First-principles data

At the HSE06-D3(BJ)//r2SCAN+rVV10 level, a neutral N atom on Si's site in Br-covered Si(001)-2×1 (2.36 nm² cell) (remark: r2SCAN+rVV10 missed its lab check; includes a rearrangement of the surface; the dopant has lost some of that site's bonds) shows a segregation energy from the ninth atomic layer to the second atomic layer (negative if favourable) of -0.81 eV. According to ωB97M-V//r2SCAN+rVV10, a neutral Pb atom on Si's site in clean Si(001)-2×1, with its top layer of Sb (2.36 nm² cell) (remark: r2SCAN+rVV10 missed its lab check) has a segregation energy from the ninth atomic layer to the second atomic layer (negative if favourable) of -0.40 eV, a segregation energy from the ninth atomic layer to the third atomic layer (between the dimer rows) (negative if favourable) of -0.38 eV, a segregation energy from the ninth atomic layer to the fourth atomic layer (between the dimer rows) (negative if favourable) of -0.27 eV, a segregation energy from the ninth atomic layer to the fourth atomic layer (under a dimer row) (negative if favourable) of 0.15 eV and a segregation energy from the ninth atomic layer to the sixth atomic layer (negative if favourable) of -0.02 eV.